Computed values

crystal & symmetry & functional & effective valence band density of states (300 K) [per cm³] & VB1–VB2 splitting in the spin channel of the VBM [eV] & magnitude of the VBM offset between spin channels [eV] \\
\hline
rhombohedral VIn3Na3Cl8 & R-3m & r²SCAN+U+rVV10 & 6.8e+20 & 0.00 & 0.94 \\
SnV3O9 & Cc & r²SCAN+U & 2.5e+20 & 0.05 & 2.40 \\